DFT results

Q: What does r²SCAN give for ScBe2Si2 in P-3m1?
A: The volume per atom is 15 Å^3/atom.

Q: What does r²SCAN+U give for Na4Co3O8 in P1?
A: The calculated band-gap energy is 0.5 eV.

Q: What does r²SCAN+rVV10 give for Zn2P2Se6 in #148 (gap: HSE06, wavelength: 589, thickness: 500)?
A: The calculated Kane energy at the minimum direct band gap is 0.00 eV.

Q: What does r²SCAN+D4 give for Si2H6ClF in #7?
A: The formation energy per atom is -0.6 eV/atom.